First-principles data

formula	symmetry	case	functional	remark	result
N2TaV	Amm2	ε_biax = +0.8% in the (001) plane	PBE	-	mean density of states in a window of roughly ±0.2 eV centred on EF 0.103 states/eV per atom; strain energy Es 2.768 meV/atom; ⟨σ∥⟩ (tension positive) 5.782 GPa
dihafnium sulfide	P6_3/mmc	pressurized to 8 GPa	LDA	doubtful: the average over energy may be far from the value at the Fermi level itself, and can even change the other way	mean density of states in a window of roughly ±0.2 eV centred on EF 0.412 states/eV per atom
CoIr3Ni2Si3	P3m1	-	rSCAN	-	mean density of states in a window of roughly ±0.2 eV centred on EF 0.482 states/eV per atom; spin polarization ratio near the Fermi energy -21.25 %; largest atomic spin magnetic moment 1.398 Bohr magnetons
Al2C3Hf5	R-3m	-	PBE	-	mean density of states in a window of roughly ±0.2 eV centred on EF 0.269 states/eV per atom
IrNi3SiGe3	Pm	-	optB86b-vdW	-	mean density of states in a window of roughly ±0.2 eV centred on EF 0.309 states/eV per atom
Fe2Pt3	R-3m	-	optB88-vdW	-	mean density of states in a window of roughly ±0.2 eV centred on EF 1.066 states/eV per atom; spin polarization ratio near the Fermi energy -5.81 %; largest atomic spin magnetic moment 2.628 Bohr magnetons
HfMo3N4	C2/m	ε_[100] = +2.4%, uniaxial	PBEsol	-	mean density of states in a window of roughly ±0.2 eV centred on EF 0.407 states/eV per atom; strain energy Es 11.16 meV/atom; uniaxial stress σ (positive in tension) 14.30 GPa
Si2Th3	P4/mbm	-	LDA	-	mean density of states in a window of roughly ±0.2 eV centred on EF 0.858 states/eV per atom
Pb2AsVO6	Pmm2	on the lattice of Pb2AsTaO6	LAK	-	mean density of states in a window of roughly ±0.2 eV centred on EF 0.213 states/eV per atom; spin polarization ratio near the Fermi energy 73.57 %; largest atomic spin magnetic moment 0.325 Bohr magnetons
Cu2GeO4Sn	P4mm	in the unit cell of Cu2CdSnO4	rev-vdW-DF2	-	mean density of states in a window of roughly ±0.2 eV centred on EF 0.334 states/eV per atom
AuInLiSn	F-43m	-	BLYP	-	mean density of states in a window of roughly ±0.2 eV centred on EF 0.471 states/eV per atom
HfIr4Ti	F-43m	-	revPBE	-	mean density of states in a window of roughly ±0.2 eV centred on EF 1.051 states/eV per atom